Computed values

Calculations on Sr2CrNbO6 in Fm-3m, No. 225 with r²SCAN yield a net magnetization of 0.00 T.